Simulation summary

Compound	Space group	Method	Energy at which direct absorption first reaches 1 per micrometre [eV]	Theoretical absorption threshold measured from the band-gap energy [eV]	Energy at which direct absorption first reaches 10 per micrometre [eV]	Direct optical absorption coefficient α at λ = 589 nm [per μm]	Theoretical maximum power conversion efficiency of a 0.5 μm thick solar cell from direct absorption [%]
Ag2Cu(NO3)4	P-1	r2SCAN shifted to the HSE06 gap	3.50	0.15	3.63	0.00	1.2
Ac3O4At	P4/mmm	r2SCAN shifted to the HSE06 gap with spin–orbit coupling	3.19	0.02	4.43	0.00	2.7
K2MgH2F2	I4/mmm	r2SCAN shifted to the HSE06 gap	6.71	2.07	7.08	0.00	0.0
(NH4)2CO3·H2O	Pnma	r2SCAN+rVV10 shifted to the HSE06 gap	7.36	1.25	8.16	0.00	0.0
N2BrCl	C2/c	r2SCAN+rVV10 shifted to the HSE06 gap	3.91	0.62	4.00	0.00	0.1
UTiO5	C2/c	r2SCAN shifted to the HSE06 gap with spin–orbit coupling	3.27	0.14	3.46	0.00	2.5
C14H14Zr	Cc	r2SCAN+rVV10 shifted to the HSE06 gap	4.38	0.07	4.58	0.00	0.0
K3CeBr6	P2_1/c	r2SCAN+U shifted to the HSE06 gap	6.30	1.45	7.26	0.00	0.0
hydrogen iodide	C2/c	r2SCAN+rVV10 shifted to the HSE06 gap	5.10	0.87	5.30	0.00	0.0
MgMn3Te4	P-4m2	r2SCAN+rVV10 shifted to the HSE06 gap	3.20	0.24	3.36	0.00	2.9
CsN2H5S2O6	P2_12_12_1	r2SCAN+rVV10 shifted to the HSE06 gap	8.40	1.31	9.18	0.00	0.0
PbGaBrCl2	P2_1/m	r2SCAN+rVV10 shifted to the HSE06 gap	4.02	0.33	4.39	0.00	0.1